| Formula | Space group | Case | Functional | Remark | Result |
|---|---|---|---|---|---|
| HfO2 | Pca21, #29 | O-O pair (O(i)–O(i)), charge +1, spin 1/2, about C1 symmetry, nucleus: O with 1 O at 1.43 Å and 3 Hf at 2.08 to 2.73 Å, part of the defect, 3.19 Å from the atom with the most spin | r2SCAN on HSE06 geometries | this charge is never the stable one; the electron may be partly the host's own; in a test radical the isotropic part was over 25% off the all-electron value | isotropic ¹⁷O hyperfine coupling a -7.88 MHz; axial ¹⁷O hyperfine coupling b (A∥ = a + 2b) -10.6 MHz |
| alpha-Al2O3 | - | Cl-Ca pair (Cl(O)–Ca(Al)), charge +2, spin 1, about C1 symmetry, nucleus: O with 4 Al at 1.88 to 2.11 Å and 1 O at 2.13 Å, 7.16 Å from the atom with the most spin | DD-PBE0 on HSE06 geometries | - | isotropic ¹⁷O hyperfine coupling a -32.3 MHz; axial ¹⁷O hyperfine coupling b (A∥ = a + 2b) -40.1 MHz; quadrupole coupling eQVzz/h of ¹⁷O -8.63 MHz; net spin on the atom (in its Voronoi cell) 0.486 electrons |
| ordered Hf0.5Zr0.5O2 | Pc, #7 | Co at the Hf position (Co(Hf)), polar orthorhombic phase, Hf and Zr in alternate (001) planes, charge 0, spin 5/2, about C1 symmetry, nucleus: O with 1 Co at 2.00 Å, 1 Hf at 2.35 Å and 1 Zr at 2.37 Å, 2.0 Å from the atom with the most spin | r2SCAN on HSE06 geometries | a lower, rearranged state exists; in a test radical the isotropic part was over 25% off the all-electron value | isotropic ¹⁷O hyperfine coupling a -28.8 MHz; axial ¹⁷O hyperfine coupling b (A∥ = a + 2b) -18.6 MHz |